crystal; symmetry; case; functional; result
Rh₂NiCuAl₄; Amm2, #38; under an applied pressure of 10 GPa; HSE; density of states N(E) averaged over approximately E_F ± 0.2 eV 0.252 states/eV per atom
TaPd; P4/nmm, #129; -; MS-PBEl; cell volume per atom 16.2 Å3/atom